With SOGGA, we obtain for intermetallic Cu₃Al (Imm2) (lattice fixed to that of Ag₃Al) a density of states within about 0.2 eV of the Fermi energy of 0.355 states/eV per atom and an average v_F of 8.439 10⁵ m/s.
Calculations on Mg6Pd2Cu (P-3m1) with WC yield a density of states within about 0.2 eV of the Fermi energy of 0.364 states/eV per atom.
Calculations on intermetallic IrRu₇ (Fm3̄m) (lattice fixed to that of IrPt₇) with MS0 yield a density of states within about 0.2 eV of the Fermi energy of 1.100 states/eV per atom.
Calculations on intermetallic YPdSn (P6̄2m) with PBEsol+U yield a density of states within about 0.2 eV of the Fermi energy of 0.358 states/eV per atom.